{"formula": "4H-silicon carbide", "case": "V_{C}-S_{C} pair, 4H host, defect with charge +2 and Cs point-group symmetry", "xc": "PBEsol at r²SCAN's lattice", "mean distance from S to 3 Si neighbours (for the defect's S) [Å]": 2.188}